formula & symmetry & case & theory & remark & orientationally averaged effective hole mass (harmonic average) [m_e] \\
\hline
baddeleyite-type NbNO & P2_1/c & under biaxial strain of +1.5% in the (001) plane & DFT-PBEsol & doubtful & 1.155 \\
diindium trioxide & C2/m & (100) biaxial strain, ε∥ = +2%, ε⊥ = 0 & DFT-r2SCAN & doubtful & 2.252 \\
YScTa2O8 & P2 & (001) biaxial strain, ε∥ = +1.5%, ε⊥ = 0 & DFT (LDA) & doubtful & 3.140 \\
Zn2Sn3O8 & P6_3mc & (0001) biaxial strain, ε∥ = -3%, ε⊥ = 0 & DFT-PBEsol & doubtful & 2.598 \\